r2SCAN+rVV10 predicts that a neutral O interstitial in Hg2Zn2OF6 (Fd-3m) (44-atom cell, from the pure elements) has a formation energy of 0.86 eV.
AM05 gives the point defect Hᵢ× in SrPtSb (#187) (supercell size: 24 atoms, reference: pure elements) a formation energy of -0.26 eV.
r2SCAN+rVV10 predicts that a neutral P vacancy in HfNiP (Pnma) (24-atom cell, from the pure elements) has a formation energy of 3.63 eV.
DFT (r2SCAN) predicts that the point defect V_Ga× (site 1 of 2) in YGa₆Al (#123) (supercell size: 64 atoms, reference: pure elements) has a formation energy of 0.47 eV.
r2SCAN+D3(BJ)-ATM+SOC gives the point defect Ga_Cu× in Cu₂Ga₂SeTe₃ (#5) (supercell size: 32 atoms, reference: pure elements) (remark: doubtful: it includes the strain energy of another functional's geometry) a formation energy of 1.63 eV.
DFT (PBEsol) predicts that the point defect V_Au× in Rb₂KAu₃Bi₂ (#166) (supercell size: 32 atoms, reference: pure elements) (remark: doubtful) has a formation energy of 0.54 eV.
TM gives the point defect V_Si× in CaPd₂SiP (#107) (supercell size: 25 atoms, reference: pure elements) (remark: doubtful: it includes the strain energy of another functional's geometry) a formation energy of 2.11 eV.
DFT (PBEsol) predicts that a neutral Br vacancy (site 1 of 2) in Ag4Br3I (I-42m) (32-atom cell, from the pure elements) has a formation energy of 2.50 eV.